Q: What does r2SCAN meta-GGA give for RhPd<sub>8</sub> in I4/mmm?
A: The density is 11.91 g/cm³, the mean distance to the nearest neighbour is 2.738 Å, the lattice constant a is 8.265 Å, the lattice constant c is 3.895 Å and the mean distance from Pd to its 12 nearest neighbours is 2.756 Å.